Simulation summary

Within DFT (r2SCAN), AlCu₂Ba [R3̄m, rhombohedral] is found to have a heat of formation of -0.23 eV per atom.
Within MACE-MPA-0 (machine-learned potential), ZnHg₃CdS₅ [R3m, rhombohedral] is found to have a heat of formation of -0.35 eV per atom.
Within rev-vdW-DF2, Sn₅Sr [P6/mmm, hexagonal] is found to have a heat of formation of -0.24 eV per atom.
Within SCAN, Mo₂NbTi [Fm3̄m, cubic] (remark: doubtful: it includes the strain energy of another functional's geometry) is found to have a heat of formation of -0.09 eV per atom.
Co₂VTaSb₂ [P4̄m2, tetragonal] was studied in TM, where its heat of formation equals -0.24 eV per atom.
Within DFT (PBEsol), AgNaSe [P6₃/mmc, hexagonal] is found to have a heat of formation of -0.56 eV per atom.
PtHfSi [P6̄2m, hexagonal] was studied in DFT (r2SCAN), where its heat of formation equals -1.11 eV per atom.
V₃ScN₄ [Cmmm, orthorhombic] was studied in DFT (r2SCAN), where its heat of formation equals -1.39 eV per atom.